Calculated properties

Formula & Space group & Case & Functional & Remark & Result \\
\hline
Ta4Nb4Ru & #139 & - & BEEF-vdW & - & density of states within about 0.4 eV of the Fermi energy 1.042 states/eV per atom \\
Mg5AuZn2 & I4/mcm & Hg substituting for Au, 25% Hg & r2SCAN & - & density of states within about 0.4 eV of the Fermi energy 0.307 states/eV per atom \\
fluorite-type PtSn2 & - & Ge dopant on a Pt site (GePt), substituted fraction x = 1/8 & OFR2 & doubtful & density of states within about 0.4 eV of the Fermi energy 0.457 states/eV per atom \\
Ti4CoNi & #65 & - & PBEsol & doubtful: it relaxed to a cell whose proportions differ from the given one's by over 8% & density of states within about 0.4 eV of the Fermi energy 0.941 states/eV per atom; alloy formation enthalpy from the I4/mmm parent compounds Ti2Co and Ti2Ni 1.465 meV/atom \\
TaSn3S8 & #12 & - & optPBE-vdW & - & density of states within about 0.4 eV of the Fermi energy 0.207 states/eV per atom \\
VIrRhCo & #10 & - & PBEsol & - & density of states within about 0.4 eV of the Fermi energy 0.786 states/eV per atom; isotropic shear modulus μ (Hill approximation) 188.1 GPa; VRH Young's modulus 467.8 GPa; Voigt-Reuss-Hill Poisson ratio ν_VRH 0.244; speed of sound (longitudinal, polycrystalline) 6.422 km s⁻¹; transverse sound velocity v_t of the polycrystalline aggregate 3.739 km s⁻¹ \\
Nb2Zn3Ga & #166 & neutral Ga-on-Nb antisite (GaNb), cell size N_atoms = 24 & HSE06 & - & density of states within about 0.4 eV of the Fermi energy 0.333 states/eV per atom \\
Cu2C3S3 & P-1 & Pt substituting for S (site 2 of 3), 1 in 12 & AM05 & - & density of states within about 0.4 eV of the Fermi energy 0.259 states/eV per atom \\
Sc2CuSe & #11 & Te dopant on a Se site (TeSe), substituted fraction x = 1/8 & r2SCAN+SOC & - & density of states within about 0.4 eV of the Fermi energy 0.675 states/eV per atom \\
Ba2MgAu6Si & #166 & - & PBEsol & - & density of states within about 0.4 eV of the Fermi energy 0.409 states/eV per atom \\
Co3GaAl3 & R-3m & Zn substituting for Ga, 1 in 4 & r2SCAN & - & density of states within about 0.4 eV of the Fermi energy 0.414 states/eV per atom; spin polarisation of the electronic states near the Fermi level 25.40 %; M_tot per cell 3.952 μ_B; maximum local spin moment 0.422 μ_B \\
La2Au3Zn4Ga & #115 & neutral Au-on-La antisite (AuLa), cell size N_atoms = 30 & r2SCAN & - & density of states within about 0.4 eV of the Fermi energy 0.498 states/eV per atom \\